First-principles data

Task: estimate the TASK result for O-deficient site (V_O) with 2 H added, close to the a-Al₂O₃/a-SiO₂ interface (5.2 Å into the a-Al₂O₃ from interface 1) (remark: one site in one model; a metastable level in HSE06; the glass itself may hold the carrier; the passivant doesn't stay bonded at the defect; the same calculation in HSE06 missed its lab check).
Answer: thermodynamic transition level ε(+1/0) relative to the valence band maximum of amorphous Al₂O₃ 0.82 eV